When interstitial W in Ge4Se3S (space group P-1) (an ordered alloy) is calculated with r2SCAN+rVV10 (remark: this charge state isn't settled), the shortest W–Ge separation, defect charge 0 is 2.43 Å.